crystal	space group	case	method	VBM depth below vacuum [eV]	measured
corundum-type In2O3	R-3c	(10-11) surface plane, 9.1 Å thin film	GGA-PBEsol	6.56	In2O3 (Ia-3): ionisation energy 8.15 eV
InSc4N5	I4/mmm	(110) surface plane, 6.8 Å thin film	r2SCAN meta-GGA	3.94	-